First-principles data

crystal, space group, system, functional, remark, energy of substitution [eV]
La3TiPd12, P4/mmm, "strontium at the lanthanum position (Sr_La) (site 1 of 2), substituted fraction x = 1/6", GAM, -, 1.59
Mo3Te4, R-3, "titanium at the molybdenum position (Ti_Mo), substituted fraction x = 1/12", AM05, doubtful: it includes the strain energy of another functional's geometry, -0.63
V4MoCr3, Pmmm, "manganese at the chromium position (Mn_Cr) (14-fold site), substituted fraction x = 1/12", PBEsol, -, -0.53
SrPtIn, P31m, "Sn substituting for In, 1 in 9", r²SCAN+SOC, doubtful: it includes the strain energy of another functional's geometry, -0.09
ZrOTe, P4/nmm, "antimony at the tellurium position (Sb_Te), substituted fraction x = 1/8", r²SCAN+D3(BJ), -, 1.55
NiB2SiO6, R-3, "bismuth at the nickel position (Bi_Ni), substituted fraction x = 1/7", GAM, doubtful: it includes the strain energy of another functional's geometry, -0.43
TiCoNiCu, Pmmm, "gold at the nickel position (Au_Ni), substituted fraction x = 1/8", r²SCAN, -, 0.89
Cd2GeSiP4, I-4, "mercury at the cadmium position (Hg_Cd) (site 2 of 2), substituted fraction x = 1/10", r²SCAN, -, 0.66
CsKNa2Te2, P4mm, "Br substituting for Te (site 2 of 2), 1 in 8", HSE06, doubtful: it includes the strain energy of another functional's geometry, 0.62
Ti3TaAl4, C2/m, "zinc at the aluminum position (Zn_Al) (site 1 of 2), substituted fraction x = 1/16", HSE06, -, 0.60
tetradymite-type Bi2Se2Te, -, "silicon at the tellurium position (Si_Te), substituted fraction x = 1/7", vdW-DF3-opt1, doubtful: it includes the strain energy of another functional's geometry, 2.64
α-PbO2-type SnO2, -, "cadmium at the tin position (Cd_Sn), substituted fraction x = 1/8", BLYP, doubtful: it includes the strain energy of another functional's geometry, 4.21
UWB4, Cmmm, "zirconium at the uranium position (Zr_U), substituted fraction x = 1/4", LDA, doubtful: it includes the strain energy of another functional's geometry, -0.81
Ca2Ta2O7, Fd-3m, "phosphorus at the oxygen position (P_O) (next to 2 Ta), substituted fraction x = 1/28", PBEsol, -, 8.09
orthorhombic Ba2In2O5, -, "cadmium at the indium position (Cd_In) (6-fold site), substituted fraction x = 1/8", r²SCAN+rVV10, -, 2.73
CsLiHgSe2, Cmme, "Cu substituting for Hg, 1 in 6", LDA, doubtful: it includes the strain energy of another functional's geometry, 1.34